Calculations on Ti3ZrHf4S16 in P-3m1, trigonal with B3LYP (remark: doubtful: it includes the strain energy of another functional's geometry) yield an excess enthalpy over a mechanical mixture of P-3m1 HfZrS4 and P-3m1 HfTiS4 of 1.523 meV atom⁻¹.